DFT results

When AgBP2S6 (space group C2) is calculated with r2SCAN+rVV10, the hole mass (harmonic mean over directions) is 0.915 m_e.
We ran LDA on a free-standing 2D crystal of monoclinic SnVSe4 (space group P2/m) (layer count 1) (remark: doubtful: it includes the strain energy of another functional's geometry) and found that its formation energy is -0.36 eV/atom.